Calculations on Fe_Si in 4H-SiC (4H polytype, hexagonal (h) Si site, charge +2, 2 unpaired electrons, no free-carrier scattering, averaged over directions) with HSE06 (partly with r2SCAN force constants) + T-matrix and Boltzmann transport (remark: the same calculation in r2SCAN missed its lab check on dopants that give free carriers; the defect's scattering is probably a little low; leaves out scattering by the defect's spin or reorientation; from a small supercell, whose images affect the defect strongly) yield a threshold defect concentration (lowering the lattice thermal conductivity at 300 K by 10%) of 5e+18 cm⁻³ and a threshold defect concentration (lowering the lattice thermal conductivity at 300 K by 50%) of 8.9e+19 cm⁻³.